Simulation summary

At the HSE level, Al_i in diamond cubic Si (charge +2, spin 1/2, about Td symmetry, nucleus: Si with 4 Si at 2.35 to 2.36 Å, 4.54 Å from the atom with the most spin, mean of 12 alike) (remark: the isotropic part lacks core polarization) shows an isotropic ²⁹Si hyperfine coupling a of -3.14 MHz and an axial ²⁹Si hyperfine coupling b (A∥ = a + 2b) of -0.96 MHz.